First-principles data

| formula | space group | system | method | remark | mean electron mass [electron masses] |
|---|---|---|---|---|---|
| K₂HgCl₄ | No. 12 | - | DFT-r2SCAN | - | 0.51 |
| ordered Sn₀.₃₇₅Ge₀.₆₂₅Se | No. 8 | - | TASK | - | 0.25 |
| Al4PAs3 | P3m1 | - | HISS | - | 0.33 |
| HgZn₂SSe₂ | No. 119 | - | GLLB-SC | - | 0.09 |
| BeZn₂SeTe₂ | No. 156 | - | DFT (LDA) | - | 0.10 |
| SbBO₃ | No. 2 | 2D slab, 2-layer stack | r2SCAN+D3(BJ) | - | 1.25 |
| ordered AlP₀.₂₅As₀.₅Sb₀.₂₅ | No. 82 | - | DFT-PBEsol | doubtful | 0.28 |
| Sr2ScBiO6 | R-3 | - | DFT-r2SCAN | - | 0.62 |
| ordered Sn₀.₅Ge₀.₅As₂Te₄ | No. 12 | - | BEEF-vdW | - | 0.07 |
| ordered Sr₀.₅Ca₀.₅PdO₃ | No. 38 | - | DFT-r2SCAN | - | 1.17 |
| KAgLa2Cd2F12 | P-6 | - | DFT-r2SCAN | - | 0.56 |
| Po2Bi2S | R-3m | sheet, 1 layer | HSE06+D3 | - | 0.07 |
| ordered Ba₀.₅Ca₀.₅Te | No. 166 | - | DFT-r2SCAN | - | 0.38 |
| Fe6Al3InSi6 | P1 | - | DFT-r2SCAN | doubtful | 1.26 |
| TiSnPtSe6 | P312 | sheet, 2 layers | rVV10 | - | 0.84 |
| Mg2SeI2 | R-3m | sheet, 3 layers | r2SCAN+rVV10 | - | 0.31 |
| Cs₂RbI₃ | No. 71 | - | HSE12s | - | 0.36 |
| AlIn₄GaP₄As₂ | No. 8 | - | MVS | - | 0.16 |
| Pb4SSe3 | P21/m | - | WC | doubtful | 0.12 |
| Ag2CdSiTe4 | I-42m | - | DFT-r2SCAN | - | 0.09 |
| ScInS₂ | No. 194 | - | DFT-HSE06 | - | 0.40 |
| ordered W₀.₄Mo₀.₆S₁.₂Se₀.₈ | No. 8 | 2D slab, layer count 1 | GLLB-SC | - | 0.44 |
| ScBi₂SbSe₆ | No. 8 | 2D slab, 2-layer stack | DFT (LDA) | - | 0.22 |
| ordered Hg₀.₂₅Mg₀.₅Zn₀.₂₅Te | No. 25 | - | DFT-PBEsol | - | 0.10 |